## BiSbSe3 (C2/m, no. 12)
evGW@r²SCAN results
theoretical smallest direct gap: 1.111 eV

## ordered NbReS3.5Te0.5 (Pm, no. 6)
DFT-LDA results
theoretical smallest direct gap: 1.065 eV

## C6H8O4 (P1, no. 1)
DD-r²SCANH results
theoretical smallest direct gap: 7.345 eV

## ordered Ge0.5Sn0.5O2 (C2, no. 5)
HSE06@PBE results
theoretical smallest direct gap: 4.355 eV

## ordered Cd0.2Zn0.8Se0.8Te0.2 (R3m, no. 160), +2% biaxial strain parallel to (0001), zero out-of-plane strain
HSE06 hybrid DFT results
theoretical smallest direct gap: 0.721 eV
energy relative to the unstrained cell: 7.062 meV/atom
mean in-plane stress, positive in tension: 2.384 GPa

## PbInAsSe (R3m)
LAK results
theoretical smallest direct gap: 1.253 eV

## CrKLiO4 (I-4, no. 82), biaxially strained by +2% in the (001) plane
HSE06 hybrid DFT results
theoretical smallest direct gap: 4.694 eV
energy relative to the unstrained cell: 1.254 meV/atom
mean in-plane stress, positive in tension: 0.657 GPa

## BiInS (C2/m, no. 12)
MS1 results
theoretical smallest direct gap: 0.627 eV

## InGa6As7 (R3), on the lattice of InGa6P7
HSE06 hybrid DFT results
theoretical smallest direct gap: 2.047 eV
hole mass (harmonic mean over directions): 0.168 m_e

## Br4Cl2LaLu (C2, no. 5)
B1WC results
remark: doubtful: the step to a band edge, which was taken from another method's bands, may not hold here
theoretical smallest direct gap: 5.468 eV

## F4HNa5 (C2/m, no. 12), biaxially strained by -0.5% in the (010) plane
HSE06 hybrid DFT results
theoretical smallest direct gap: 6.787 eV
energy relative to the unstrained cell: 0.267 meV/atom
mean in-plane stress, positive in tension: -0.454 GPa

## ordered BaZr0.75Ti0.25O3 (P4/mmm, no. 123)
DFT-LDA results
theoretical smallest direct gap: 1.989 eV

## BI3 (P63/m, no. 176), 2 GPa
HSE06+D3 results
theoretical smallest direct gap: 3.474 eV
hole mass (harmonic mean over directions): 1.206 m_e

## ordered Sc0.2Al0.4Ga0.4N (I-4m2, no. 119), biaxially strained by +0.5% in the (001) plane
LAK results
theoretical smallest direct gap: 3.282 eV

## TiNiSn (F-43m), on the lattice of ZrNiSn
HSE06 hybrid DFT results
theoretical smallest direct gap: 1.416 eV
largest spin moment on one atom: 0.000 μB

## 15R-SZn (R3m, no. 160), ε_[0001] = -0.75%, uniaxial
vdW-DF3-opt2 results
theoretical smallest direct gap: 1.949 eV
lab value: unstrained SZn (zincblende, F-43m): band gap = 3.68 eV (300 K)

## C6H8N8O8 (C2/m, no. 12), 3 GPa
HSE06+D3 results
theoretical smallest direct gap: 1.959 eV
hole mass (harmonic mean over directions): 1.052 m_e

## HfZrO4 (I41/a)
HSE06@PBE results
theoretical smallest direct gap: 6.278 eV

## Al4In2PSb5 (Cm, no. 8), -3.6% biaxial strain parallel to (001), zero out-of-plane strain
r2SCAN meta-GGA results
theoretical smallest direct gap: 0.848 eV

## C4H10N2O2 (Pnma, no. 62), biaxially strained by +0.8% in the (100) plane
HSE06+D3 results
theoretical smallest direct gap: 6.153 eV
hole mass (harmonic mean over directions): 3.425 m_e
energy relative to the unstrained cell: 0.081 meV/atom
mean in-plane stress, positive in tension: 0.383 GPa

## Mg7S5Se2 (R-3m, no. 166), -2.4% biaxial strain parallel to (0001), zero out-of-plane strain
HSE06 hybrid DFT results
theoretical smallest direct gap: 3.929 eV
energy relative to the unstrained cell: 13.26 meV/atom
mean in-plane stress, positive in tension: -5.070 GPa

## ordered Hg0.6Zn0.4Se (Cm, no. 8), ε_[100] = +2%, uniaxial
HSE06 hybrid DFT results
theoretical smallest direct gap: 0.574 eV

## C8H6S2 (P21/c)
rVV10 results
theoretical smallest direct gap: 2.514 eV

## S4Se2Sn2Ti (C2/m, no. 12)
HSE06+D3(BJ) results
theoretical smallest direct gap: 0.937 eV

## cubic perovskite KNbO3, ε_[001] = +1%, uniaxial
HSE06 hybrid DFT results
theoretical smallest direct gap: 3.531 eV
median energy of the optical transitions: 7.192 eV
energy relative to the unstrained cell: 1.404 meV/atom
uniaxial stress, positive in tension: 3.876 GPa

## Al5GaP6 (P31m, no. 157), ε_[11-20] = +1%, uniaxial
HSE06@PBE results
theoretical smallest direct gap: 2.913 eV

## GeMg2O6Zr (R3, no. 146)
RS-DDH results
theoretical smallest direct gap: 6.783 eV

## ordered PbSn2Se2.5Te0.5 (P3m1, no. 156)
v2-sregTM results
theoretical smallest direct gap: 0.254 eV

## As2Ba3OZn (P4/mmm, no. 123), 1 GPa
PBE0 results
theoretical smallest direct gap: 1.790 eV
median energy of the optical transitions: 5.731 eV

## ordered In0.4Al0.6As0.6Sb0.4 (Imm2, no. 44), biaxially strained by +0.5% in the (001) plane
HSE06 hybrid DFT results
theoretical smallest direct gap: 1.040 eV
energy relative to the unstrained cell: 0.386 meV/atom
mean in-plane stress, positive in tension: 0.453 GPa

## K2S3 (Cmc21, no. 36), ε_[100] = +2.4%, uniaxial
HSE12 results
theoretical smallest direct gap: 2.803 eV

## Ag3F7Ge (R3m, no. 160), +3% uniaxial deformation along [11-20], cell otherwise fixed
GW (G₀W₀@HSE06) results
theoretical smallest direct gap: 4.087 eV